formula; space group; system; theory; result
HgSe₄ (mercury selenide); P3₁21, No. 152; -; r2SCAN+rVV10; "shear modulus 13 GPa; Young's modulus 33 GPa"
KNiAlP2O8; R3; temperature: 300; Boltzmann equation in PET-OMat, on a structure that the potential relaxed and DFT didn't; "mean lattice thermal conductivity at 300 K by the Boltzmann equation in a learned potential 1.76 W/(m K); lattice thermal conductivity in its best direction at 300 K by the Boltzmann equation in a learned potential 2.43 W/(m K); lattice thermal conductivity in its worst direction at 300 K by the Boltzmann equation in a learned potential 0.42 W/(m K); ratio of the best direction's lattice thermal conductivity to the worst's at 300 K by the Boltzmann equation in a learned potential 5.73; mean lattice thermal conductivity with one isotope of each element at 300 K by the Boltzmann equation in a learned potential 1.77 W/(m K); mean width of the phonons, as a share of their frequency, at 300 K by the Boltzmann equation in a learned potential 3.62 %"
SrNiGa₆ intermetallic; P4/mmm, No. 123; -; phonons alone in r2SCAN, at 300 K; mean free path of electrons at 300 K in r2SCAN 11.0 nm
In4PH4I5; P2; -; r2SCAN+rVV10; "shear modulus 4 GPa; Young's modulus 11 GPa"
Nb₂CuZn₅ intermetallic; P4/mmm, No. 123; -; r²SCAN; volume 14.7 Å³/atom
Zr₃NbN₄ (zirconium niobium nitride); Pm3̄m, No. 221; -; GGA-PBEsol; resistivity at 300 K of a square wire 8 nm wide 26.2 μΩ cm
F₃O₂V; Cmcm, No. 63; -; r2SCAN+U+rVV10; "density 2.96 g/cm³; energy above competing phases 161 meV/atom"
Ge4Te3S; C2/m; -; r2SCAN+rVV10; energy of formation -0.10 eV/atom